Simulation summary

rhombohedral Zr2TaC (R-3m, #166) was studied in anisotropic Eliashberg theory in r²SCAN, where its anisotropic Eliashberg T_c (r2SCAN) equals 5.9 K.

Within r2SCAN, monoclinic Ag2CdSiS4 (Pc, #7) is found to have a mean atomic volume of 22.3 Å3/atom.

LiAg2Al (Fm-3m) was studied in r2SCAN, where its current spin polarization (I_maj − I_min)/(I_maj + I_min) equals 0.00 %, its lowest Drude plasma frequency in any crystal direction equals 8.57 eV, its largest principal plasma frequency equals 8.57 eV, its ρλ product equals 8.8 10⁻¹⁶ Ω m², its best-axis resistivity scaling figure of merit ρ_0 × λ equals 8.8 10⁻¹⁶ Ω m² and its resistivity–mean free path product along the least favorable axis equals 8.8 10⁻¹⁶ Ω m².

Within r2SCAN, tetragonal CaAg2Ge2 (I4/mmm, #139) is found to have an electron–phonon coupling constant times mean square phonon energy of 76.7 meV² and an α²F-weighted log-average phonon energy from r2SCAN, including any correction for SOC of 12.9 meV.